DFT results

Compound	Case	Theory	Remark	Result
amorphous InGaZnO4 with a surface OH density of 6.9 nm⁻²	Ga atom (bonded to 3 C, and to O of the surface) of intact adsorbed GaMe3, θ = 0.86 nm⁻²	HSE06 ΔSCF on r2SCAN+rVV10 geometries	its lab check passed, but had no case like this; one small patch, and a learned potential made the glass; the surface is metastable, as it has a lower form; at best metastable, as a reacted form is lower	Ga 2p3/2 core-level shift with respect to the substrate line -0.74 eV
GaN(0001) with NH3 adsorbed on a quarter of the first-layer Ga atoms and NH2 on all the others	surface Ga atom (bonded to 4 N; 1.9 Å below the surface's top heavy atom; one of 12 alike)	r2SCAN ΔSCF on r2SCAN+rVV10 geometries	its lab check passed, but had no case like this; the slab has an unscreened polarization field; the slab's own field lowers the top's lines by roughly 0.2 eV against the substrate's	Ga 2p3/2 core-level shift with respect to the substrate line -0.08 eV; initial-state Ga 2p3/2 chemical shift referenced to the substrate signal -0.25 eV